Computed values

crystal & case & method & remark & C_Q(¹⁷O) [MHz] \\
\hline
reduced-density amorphous InGaZnO$_{4}$ (ρ = 4.75 g cm⁻³) & O atom (bonded to 2 In and 1 Ga at 1.85 to 2.16 Å), pristine, quenched model 4 & r2SCAN with semicore states & such values missed their lab check; a learned potential made the glass & 4.72 \\